First-principles data

| Compound | Space group | Functional | Magnetic moment [μB per atom] |
|---|---|---|---|
| Nb2V3Si3B | Cmcm | DFT (r2SCAN) | 0.00 |